First-principles data

gas-phase dissociation GeMe3Br → GeMe2Br + CH3 by r2SCAN-D4//ωB97X-D3(BJ) (remark: not checked against measurements) => bond dissociation energy (BDE) at 0 K 3.10 eV
removal of OH from gaseous MoCl$_5$(OH) to leave MoCl$_5$ by ωB97M-V//ωB97X-D3(BJ) (remark: not checked against measurements) => bond dissociation energy (BDE) at 0 K 1.70 eV
gas-phase dissociation Si(NEt2)(OMe)3 → Si(OMe)3 + NEt2 by r2SCAN-D4//ωB97X-D3(BJ) (remark: not checked against measurements) => bond dissociation energy (BDE) at 0 K 3.95 eV
Y–H bond in gas-phase YH by CCSD(T)//ωB97X-D3(BJ) (remark: not checked against measurements; an atom's spin-orbit lowering may be too small) => bond dissociation energy (BDE) at 0 K 2.85 eV
gas-phase dissociation RhCp(C2Me2)(CO) → RhCp(CO) + MeC≡CMe, C2Me2: 2-butyne by B2GP-PLYP-D3(BJ)//ωB97X-D3(BJ) (remark: not checked against measurements; a ground state's spin is unsure) => bond dissociation energy (BDE) at 0 K 2.07 eV
gas-phase dissociation Si(NH2)(NMe2)3 → Si(NMe2)3 + NH2 by B2GP-PLYP-D3(BJ)//ωB97X-D3(BJ) (remark: not checked against measurements) => bond dissociation energy (BDE) at 0 K 4.68 eV
CHCl → CCl + H (gas phase) by B2GP-PLYP-D3(BJ)//ωB97X-D3(BJ) (remark: not checked against measurements; a ground state's spin is unsure) => bond dissociation energy (BDE) at 0 K 3.25 eV
CHF$_2$Cl → CF$_2$Cl + H (gas phase) by r2SCAN-D4//ωB97X-D3(BJ) (remark: not checked against measurements) => bond dissociation energy (BDE) at 0 K 4.05 eV
gas-phase dissociation ZnMe(iBu) → Zn(iBu) + CH3 by B2GP-PLYP-D3(BJ)//ωB97X-D3(BJ) (remark: not checked against measurements) => bond dissociation energy (BDE) at 0 K 3.02 eV
the gas-phase dissociation GeH2(NMe3) → GeH2 + NMe3 by PBE0-D3(BJ)//ωB97X-D3(BJ) (remark: not checked against measurements) => bond dissociation energy (BDE) at 0 K 1.21 eV
the gas-phase dissociation GeH2(OMe) → GeH2 + OCH3 by PBE0-D3(BJ)//ωB97X-D3(BJ) (remark: not checked against measurements) => bond dissociation energy (BDE) at 0 K 2.57 eV
SnClI$_2$ → SnClI + I (gas phase) by B2GP-PLYP-D3(BJ)//ωB97X-D3(BJ) (remark: not checked against measurements) => bond dissociation energy (BDE) at 0 K 0.92 eV
MoFCl$_2$ → MoFCl + Cl (gas phase) by CCSD(T)//ωB97X-D3(BJ) (remark: not checked against measurements) => bond dissociation energy (BDE) at 0 K 4.03 eV
the gas-phase dissociation WHCl3 → WHCl2 + Cl by CCSD(T)//ωB97X-D3(BJ) (remark: not checked against measurements) => bond dissociation energy (BDE) at 0 K 4.23 eV
the gas-phase dissociation TiCpBr → TiCp + Br by PBE0-D3(BJ)//ωB97X-D3(BJ) (remark: not checked against measurements; a ground state's spin is unsure) => bond dissociation energy (BDE) at 0 K 4.84 eV
gas-phase dissociation SiH3(Me-amd) → SiH3 + Me-amd, Me-amd: N,N'-dimethylacetamidinato by B2GP-PLYP-D3(BJ)//ωB97X-D3(BJ) (remark: not checked against measurements) => bond dissociation energy (BDE) at 0 K 3.99 eV
the gas-phase dissociation SbBr2 → SbBr + Br by CCSD(T)//ωB97X-D3(BJ) (remark: not checked against measurements) => bond dissociation energy (BDE) at 0 K 2.57 eV
the gas-phase dissociation AlMe2(NH3) → AlMe(NH3) + CH3 by CCSD(T)//ωB97X-D3(BJ) (remark: not checked against measurements) => bond dissociation energy (BDE) at 0 K 2.27 eV
V(O)H$_2$ → V(O)H + H (gas phase) by B2GP-PLYP-D3(BJ)//ωB97X-D3(BJ) (remark: not checked against measurements) => bond dissociation energy (BDE) at 0 K 2.51 eV
the gas-phase dissociation AsH2(OtBu) → AsH(OtBu) + H by CCSD(T)//ωB97X-D3(BJ) (remark: not checked against measurements) => bond dissociation energy (BDE) at 0 K 2.91 eV
gas-phase dissociation HfCl4(thf) → HfCl4 + THF, thf: tetrahydrofuran by ωB97M-V//ωB97X-D3(BJ) (remark: not checked against measurements) => bond dissociation energy (BDE) at 0 K 1.00 eV
gas-phase dissociation AlH(nBu) → Al(nBu) + H by B2GP-PLYP-D3(BJ)//ωB97X-D3(BJ) (remark: not checked against measurements) => bond dissociation energy (BDE) at 0 K 1.99 eV
reaction Pt(OH)(g) → Pt(g) + OH(g) by r2SCAN-D4//ωB97X-D3(BJ) (remark: not checked against measurements; a ground state's spin is unsure) => bond dissociation energy (BDE) at 0 K 3.31 eV
RuO$_2$Br → RuO$_2$ + Br (gas phase) by CCSD(T)//ωB97X-D3(BJ) (remark: not checked against measurements; some of this molecule's thresholds have a large triples correction) => bond dissociation energy (BDE) at 0 K 2.82 eV
gas-phase dissociation MoCp(allyl) → MoCp + allyl by B2GP-PLYP-D3(BJ)//ωB97X-D3(BJ) (remark: not checked against measurements; a ground state's spin is unsure) => bond dissociation energy (BDE) at 0 K 3.92 eV
SnH(NH$_2$) → Sn(NH$_2$) + H (gas phase) by B2GP-PLYP-D3(BJ)//ωB97X-D3(BJ) (remark: not checked against measurements) => bond dissociation energy (BDE) at 0 K 2.61 eV
gas-phase dissociation GaMe(OAc) → Ga(OAc) + CH3 by PBE0-D3(BJ)//ωB97X-D3(BJ) (remark: not checked against measurements) => bond dissociation energy (BDE) at 0 K 1.10 eV
the gas-phase dissociation NEtMe → CH3NCHCH3 + H, parent molecule: ethylmethylaminyl radical by PBE0-D3(BJ)//ωB97X-D3(BJ) (remark: not checked against measurements) => bond dissociation energy (BDE) at 0 K 1.35 eV
the gas-phase dissociation GaMe2(iBu) → GaMe2 + iBu by B2GP-PLYP-D3(BJ)//ωB97X-D3(BJ) (remark: not checked against measurements) => bond dissociation energy (BDE) at 0 K 3.09 eV
gas-phase dissociation Mo(CO)4(PMe3) → Mo(CO)3(PMe3) + CO by ωB97M-V//ωB97X-D3(BJ) (remark: not checked against measurements) => bond dissociation energy (BDE) at 0 K 1.56 eV
C$_6$F$_{14}$ → CF$_3$CF$_2$CFCF$_2$CF$_2$CF$_3$ + F (gas phase), parent molecule: perfluorohexane by r2SCAN-D4//ωB97X-D3(BJ) (remark: not checked against measurements) => bond dissociation energy (BDE) at 0 K 4.65 eV
the gas-phase dissociation Cu(PH3) → Cu + PH3 by B2GP-PLYP-D3(BJ)//ωB97X-D3(BJ) (remark: not checked against measurements) => bond dissociation energy (BDE) at 0 K 0.49 eV